TiSi (No. 65), (010) biaxial strain, ε = -1%; GGA-PBEsol; d_max from Si to its first coordination shell: 2.808 angstrom; lattice strain perpendicular to the (010) planes: 1.405 %